## cesium hexafluoromanganate(IV) (Cs₂MnF₆) [Fm-3m, no. 225]
r²SCAN+U results
remark: the magnetic order is undecided
largest atomic moment: 2.50 μB
magnetisation: 0.20 T
lead of parallel spins over the best other order: 0.0 meV per magnetic atom